Within PBEsol, CdAg2GeS4 (space group I-42m) (-2% axial strain in the [100] direction) is found to have an energy relative to the unstrained cell of 0.818 meV/atom and a uniaxial stress, positive in tension of -0.573 GPa.
Within optB86b-vdW, Pt7Mg (space group Fm-3m) (remark: doubtful) is found to have a density of states within about 0.2 eV of the Fermi level of 1.063 states/eV per atom.
Within r2SCAN-L, SnScTe (space group P4/nmm) is found to have a volume of 25 Å³ per atom.
Within r2SCAN, ZrMg2O4 (space group C2/m) is found to have a volume of 13 Å³ per atom.
Within mTASK, ZnMg4O5 (space group I4/m) (remark: doubtful) is found to have a hole mass (harmonic mean over directions) of 2.050 m_e.
RhNb3 (space group Pm-3n) (+1.5% (001) biaxial strain) was studied in AM05, where its density of states within about 0.2 eV of the Fermi level equals 0.776 states/eV per atom, its energy relative to the unstrained cell equals 10.28 meV/atom and its mean in-plane stress, positive in tension equals 6.508 GPa.
RbLi2PSeS3 (space group Cm) was studied in PBEsol, where its energy of formation equals -0.9 eV per atom.
Within r2SCAN, ZrWMo2 (space group Fm-3m) is found to have a theoretical band gap of 0.0 eV.
SrBaKRbCl6 (space group R3) was studied in HSE06, where its theoretical smallest direct gap equals 6.569 eV.
Within PBEsol, AuLaSi (space group Pmmm) is found to have an energy of formation of -0.9 eV per atom.
Zn4STe3 (space group Pmm2) was studied in PBEsol, where its volume equals 26 Å³ per atom.
Within G0W0+BSE, cubic SrCl2 (-0.8% axial strain in the [110] direction) is found to have a binding energy of the lowest direct exciton of 0.762 eV and a refractive index at 589 nm with excitons of 1.776. Measurements on unstrained SrCl2 (Fm-3m) find a refractive index of 1.65 (at 589 nm).
Al2Cs2SeS3 (space group Pm) was studied in r2SCAN, where its mean electronic relative permittivity equals 3.092 and its long-wavelength refractive index (mean over directions) equals 1.758.
Cs3Cl2I (space group P-3m1) was studied in PBEsol, where its energy of formation equals -1.9 eV per atom.
Au2RbK2CsP2 (space group Pm) (+2% (001) biaxial strain) was studied in HSE06, where its lattice constant a equals 6.453 Å, its lattice constant b equals 6.624 Å, its lattice constant c equals 6.301 Å, its density equals 4.877 g/cm³, its mean distance to the nearest neighbour equals 2.916 Å and its shortest distance from Rb to its first shell of neighbours equals 3.471 Å.
Within HSE06, Au3Ag (space group Cmmm) is found to have a theoretical band gap of 0.0 eV.
Al3GaSb3As (space group Pmm2) (+0.75% (100) biaxial strain) was studied in PBE0-1/3, where its theoretical band gap equals 2.3 eV.
Within sX-LDA, Te2O2I7Br (space group P1) (remark: doubtful) is found to have a hole mass (harmonic mean over directions) of 0.710 m_e.
Within PBEsol, orthorhombic MgGeN2 is found to have a highest zone-centre vibration of the computed cell of 772.3 cm⁻¹.
Within HISS, GaLi2BS4 (space group I-4) is found to have a theoretical band gap of 4.4 eV.
Sc6Zn2O (space group Fm-3m) (cell parameters taken from Mg2Sc6O) was studied in HSEsol, where its theoretical band gap equals 0.0 eV.
Cu2Te2S (space group C2/m) (-3% (001) biaxial strain) was studied in SOGGA, where its density of states within about 0.2 eV of the Fermi level equals 0.512 states/eV per atom, its energy relative to the unstrained cell equals 3.567 meV/atom and its mean in-plane stress, positive in tension equals -0.314 GPa.
Within r2SCAN+rVV10, Sc2MnCo2Sn (space group P-3m1) is found to have an energy of formation of -0.3 eV per atom.
Au6ZrSc (space group P4/mmm) was studied in PET-OMat-S (machine-learned potential), where its volume equals 19 Å³ per atom.
Cu2Ga2Se3S (space group C2) (at 2 GPa) was studied in r2SCAN, where its lowest optical phonon at the zone centre (negative if imaginary) equals 65.23 cm⁻¹.
AlGaSe3 (space group Cc) was studied in r2SCAN, where its theoretical band gap equals 1.8 eV.
AlCu2AgS4 (space group I-42m) was studied in r2SCAN+D3(BJ), where its density of states within about 0.2 eV of the Fermi level equals 0.758 states/eV per atom.
SnCSi6 (space group Pmm2) was studied in HSEsol, where its theoretical band gap equals 0.0 eV.
HgSnCs2Br6 (space group R-3) (+3.6% (0001) biaxial strain) was studied in evGW0@r2SCAN, where its theoretical smallest direct gap equals 2.266 eV.
Within evGW@r2SCAN, InSc3N4 (space group Pm-3m) (1.5 GPa) is found to have a theoretical band gap of 1.2 eV.
NiAlF6 (space group C2/m) (on the lattice of PtAlF6) was studied in HSE06, where its theoretical band gap equals 2.9 eV.
Within rMS-RPBEl, Ti4CoAg (space group P4/mmm) is found to have a density of states within about 0.2 eV of the Fermi level of 0.596 states/eV per atom, a spin polarisation near the Fermi level of 5.56 % and a largest spin moment on one atom of 1.027 μB.